| Formula | Symmetry | System | Functional | Remark | Result |
|---|---|---|---|---|---|
| ordered In4BiAs0.5P1.5 | No. 6 | - | HSE06 | - | mean density of states in a window of roughly ±0.4 eV centred on EF 0.309 states/eV per atom |
| NiPt6Fe | No. 123 | +4.5% biaxial strain parallel to (001) | r²SCAN | - | mean density of states in a window of roughly ±0.4 eV centred on EF 1.000 states/eV per atom; spin polarisation in the vicinity of the Fermi level -22.81 %; maximum atom-resolved spin moment 3.517 Bohr magnetons |
| PtFeBaP2 | No. 22 | - | rev-vdW-DF2 | - | mean density of states in a window of roughly ±0.4 eV centred on EF 0.663 states/eV per atom; maximum atom-resolved spin moment 1.410 Bohr magnetons |
| Al3B3N5Sb | Cm | at 2.5 GPa | PBEsol+D3(BJ) | doubtful | mean density of states in a window of roughly ±0.4 eV centred on EF 0.162 states/eV per atom |
| Ta2Nb2Ru5Co | P-1 | - | BEEF-vdW | - | mean density of states in a window of roughly ±0.4 eV centred on EF 0.662 states/eV per atom |
| Zr2Pt2Se5Te3 | Pm | +1.6% uniaxial strain along [100] | rev-vdW-DF2 | - | mean density of states in a window of roughly ±0.4 eV centred on EF 0.289 states/eV per atom; strain energy Es 1.453 meV per atom; uniaxial stress (+ tensile, − compressive) 1.175 GPa |
| MoV2Se6 | No. 2 | - | r2SCAN+rVV10 | - | mean density of states in a window of roughly ±0.4 eV centred on EF 0.465 states/eV per atom |
| ZrW3S7Te | No. 156 | under 4 GPa | HSE06+D3(BJ) | doubtful: the average over energy may be far from the value at the Fermi level itself, and can even change the other way | mean density of states in a window of roughly ±0.4 eV centred on EF 0.109 states/eV per atom |